DFT results

With DFT-r2SCAN, we obtain for Ca4ClF7 (space group Pm) (remark: without LO-TO splitting) a highest phonon wavenumber at q = 0 (without LO–TO splitting) of 423 cm^-1.